Task: estimate the G0W0@r2SCAN (with r2SCAN's spin-orbit coupling added) result for monoclinic RuAsS (P21, #4).
Answer: theoretical spin-orbit-corrected G0W0 minimum direct gap 0.69 eV and theoretical direct QP gap minus fundamental QP gap (G_0W_0, SOC included) 0.10 eV